Simulation summary

## NH₂N(ads) on Ru(10-11)
r²SCAN+rVV10//rev-vdW-DF2 results
remark: the same calculation in rev-vdW-DF2 missed its lab check
formation energy with NH₃(g) and H₂(g) as reference states: 0.52 eV

## Mo(CH2CHCH2)Cp adsorbed on Mo(110)
optB88-vdW//rev-vdW-DF2 results
remark: the same calculation in rev-vdW-DF2 missed its lab check
formation energy relative to Mo(s), CH₄(g) and H₂(g): 6.14 eV

## fluorine-on-oxygen substitutional defect in InGaZnO₄ (amorphous, low density, 4.75 g/cm³), parent site O, CN = 3: Ga 1.82 Å, In 2.06 Å, In 2.11 Å, Fermi level: CBM, references: ½F₂, ½O₂
HISS results
remark: a learned potential made the glass; not checked against measurements; one site in one model; the ion has left its site, so it's more like an interstitial near a neutral vacancy
energy of formation for charge state -1: 0.59 eV

## CH₂C(CH)O(ads) on Rh(111)
rev-vdW-DF2 results
remark: this method missed its lab check
formation energy referenced to gas-phase CH₄, H₂O and H₂: 3.35 eV

## Ir(cyclo[CCH2CH2CHCHCH2CH2CH])(MeCp) adsorbed on Ir(211)
optB88-vdW//rev-vdW-DF2 results
remark: the same calculation in rev-vdW-DF2 missed its lab check; some starts fell apart, so it may be short-lived
formation energy relative to Ir(s), CH₄(g) and H₂(g): 9.93 eV

## SiHF on the Ni/Si-terminated NiSi(010) surface (b < a < c setting)
r²SCAN+rVV10//rev-vdW-DF2 results
remark: the same calculation in rev-vdW-DF2 missed its lab check
formation energy referenced to gas-phase HF, SiH₄ and H₂: -2.54 eV